Computed values

crystal	space group	system	functional	remark	result
Co3 Os1 V4	Im-3m, #229	-	RPA@PBEsol	doubtful: it includes the strain energy of another functional's geometry	mixing energy relative to VCo and VOs in the Pm-3m structure -24.34 meV atom⁻¹
Ba2 Bi1 Li8 Sb3	Pm, #6	-	LDA	doubtful: it includes the strain energy of another functional's geometry	mixing energy relative to Li4BaBi2 and Li4BaSb2 in the R-3m structure 0.761 meV atom⁻¹
WC-type NbN	P-6m2, #187	Nb-site Ge (Ge_{Nb}), 1 in 18	r2SCAN+SOC	-	D(E) averaged from about 0.4 eV below to about 0.4 eV above E_F 0.227 states/eV per atom
Ba2 Cu1 F2 O2	I4/mmm, #139	-	r²SCAN	-	lattice parameter a 3.909 Å; lattice parameter c 14.64 Å